Task: estimate the GGA-PBEsol result for ordered Hg0.25Cd0.75S0.75Se0.25 (P3m1, no. 156).
Answer: formation energy per atom -0.49 eV/atom

Q: What does PET-OMat-S (machine-learned potential) give for Sc5YN6 (C2/m, no. 12)?
A: The formation energy per atom is -1.91 eV/atom.

Q: What does PET-MAD-S 1.6 (machine-learned potential) give for CsRbBiTlCl6 (F-43m, no. 216)?
A: The formation energy per atom is -1.64 eV/atom.

Task: estimate the PET-OMAD-S (machine-learned potential) result for AlBSb2 (C2/m, no. 12) (remark: doubtful: it includes the strain energy of another functional's geometry).
Answer: formation energy per atom 0.27 eV/atom

Q: What does DFT-LDA give for PbSi3C2Ge2 (P3m1) (remark: doubtful: it includes the strain energy of another functional's geometry)?
A: The formation energy per atom is 0.28 eV/atom.

Q: What does PET-OMAD-S (machine-learned potential) give for Sn3STe2 (P-3m1, no. 164) (P-3m1 configuration, 17% heteroatomic pairs)?
A: The formation energy per atom is -0.34 eV/atom.

Task: estimate the DFT-LDA result for SnMoSe4 (P2/m, no. 10) (remark: doubtful: it includes the strain energy of another functional's geometry).
Answer: formation energy per atom -0.34 eV/atom

Task: estimate the PET-OMat-S (machine-learned potential) result for Zn4As3 (R-3m, no. 166) (remark: doubtful: it relaxed to a cell whose proportions differ from the given one's by over 8%).
Answer: formation energy per atom 0.10 eV/atom

Task: estimate the DFT-LDA result for MgPb2SSe2 (P-3m1, no. 164).
Answer: formation energy per atom -0.78 eV/atom

Task: estimate the r²SCAN result for ordered In0.5Al0.5N (P4/mmm, no. 123).
Answer: formation energy per atom -0.39 eV/atom

Task: estimate the GGA-PBEsol result for InGa2PBi2 (P3m1).
Answer: formation energy per atom 0.05 eV/atom

Task: estimate the PBE+U result for Ba3MnV2O9 (P63/mmc).
Answer: formation energy per atom -2.83 eV/atom

Task: estimate the DFT-LDA result for dihafnium nitride (P4_2/mnm, no. 136).
Answer: formation energy per atom -1.55 eV/atom

Q: What does GGA-PBEsol give for K4NiPdAs4 (C2/m)?
A: The formation energy per atom is -0.45 eV/atom.

Q: What does SevenNet-0 (machine-learned potential) give for ZnPdO2 (Pmna, no. 53)?
A: The formation energy per atom is -0.86 eV/atom.

Task: estimate the r²SCAN result for Cd2Co3O5 (I-4m2) (remark: doubtful: it includes the strain energy of another functional's geometry).
Answer: formation energy per atom -1.10 eV/atom

Task: estimate the GGA-PBE result for Pb2ZrTiO6 (Pmm2).
Answer: formation energy per atom -2.40 eV/atom

Q: What does SCAN give for IrRuSi2 (Pmn21) (remark: doubtful: it includes the strain energy of another functional's geometry)?
A: The formation energy per atom is -0.70 eV/atom.

Task: estimate the GGA-PBE result for ordered Ga0.5In0.5N (Cm, no. 8) (remark: doubtful: it includes the strain energy of another functional's geometry).
Answer: formation energy per atom 0.23 eV/atom

Task: estimate the vdW-DF-cx result for Ti2TaMoSi4 (Pmm2, no. 25).
Answer: formation energy per atom -0.42 eV/atom

Q: What does r²SCAN give for Y2Mn2AlSb (Amm2) (remark: doubtful)?
A: The formation energy per atom is -0.53 eV/atom.

Q: What does PET-OMat-S (machine-learned potential) give for an ultrathin sheet of ordered MoS1.5Se0.5?
A: The formation energy per atom is -0.84 eV/atom.

Q: What does PET-OMAD-S (machine-learned potential) give for Ag6InSn (P4/mmm, no. 123)?
A: The formation energy per atom is -0.04 eV/atom.

Task: estimate the GGA-PBEsol result for HfNb5N6 (Cmmm, no. 65) (remark: doubtful: it includes the strain energy of another functional's geometry).
Answer: formation energy per atom -1.31 eV/atom

Task: estimate the SevenNet-l3i5 (machine-learned potential) result for MgAg (R-3m).
Answer: formation energy per atom -0.12 eV/atom
Experiment gives MgAg (Pm-3m) a formation enthalpy of -37 kJ/mol.

Task: estimate the r²SCAN result for Ca2LiGe (F-43m, no. 216).
Answer: formation energy per atom -0.18 eV/atom

Q: What does DFT-LDA give for titanium dibromide (Fm-3m, no. 225) (remark: doubtful: it includes the strain energy of another functional's geometry)?
A: The formation energy per atom is -1.13 eV/atom.
In experiments on TiBr2 (P-3m1), the formation enthalpy is -402 kJ/mol (298.15 K).

Task: estimate the GGA-PBE result for PbZrO2Se (P4/mmm).
Answer: formation energy per atom -1.84 eV/atom

Task: estimate the PBE+D3(BJ) result for tungsten triselenide (P-42_1m, no. 113).
Answer: formation energy per atom 0.13 eV/atom

Q: What does PW91 give for ordered Zr0.5Ti0.5S2 (P2_1/m, no. 11) (remark: doubtful: it includes the strain energy of another functional's geometry)?
A: The formation energy per atom is -1.38 eV/atom.

Q: What does PET-OMAD-S (machine-learned potential) give for ordered Sc0.5In0.5N (R-3m, no. 166)?
A: The formation energy per atom is -0.94 eV/atom.

Task: estimate the SCAN result for BaCdAsF (P4/nmm, no. 129) (remark: doubtful: it includes the strain energy of another functional's geometry).
Answer: formation energy per atom -2.05 eV/atom